Simulation summary

Formula	System	Method	Mean Al-Al bond length between it and the surface before the kick [Å]	r(Al–Br) within the group, before the kick [Å]	sum of Bader charges over the group's atoms prior to recoil [e]	Bader effective charge of the struck aluminum atom before momentum transfer [e]	Mean Bader charge ⟨q_Al⟩ of its bonding partners before the recoil [e]
(110) surface of aluminum, initially bare, with 4.4 bromine atoms added per square nanometer	recoil ejection of AlBr from the surface, whole AlBr group kicked along the outward surface normal, 7 Al–Al bonds to the surface, group's Al atom 2.31 Å below the topmost atom, 0.90 nm² cell, 0 K	r2SCAN	2.82	2.31	-0.10	0.67	0.08